formula, case, method, remark, result
diamond (carbon), "Mg_{C}–Hᵢ complex, charge-state-specific ground-state geometry", hybrid DFT (HSE06), the spin is unsure, transition level above valence band (+1/0) 1.16 eV; pressure coefficient of the transition level's height above the valence band (+1/0) -2 meV/GPa; pressure coefficient of the transition level's depth below the conduction band (+1/0) 7 meV/GPa
C_i defect near the interface of nitrided SiO₂ on the (11-20) face of 4H-SiC, "0.1 Å from interface 2 inside amorphous SiO₂, coordinated by 1 H + 1 N + 1 Si in the +2 charge state and by 1 O + 2 Si in the -2 state", hybrid DFT (HSE06), one site in one model; one charge is only metastable; includes a wider rearrangement of the stack; its rebonding leaves an atom further out short of a bond; the defect moves or rebonds away from this site; not converged with the cell's size; this method missed its lab check; includes rebonding, mass-weighted displacement ΔQ between the charge states (0/-2) 21.3 amu^½ Å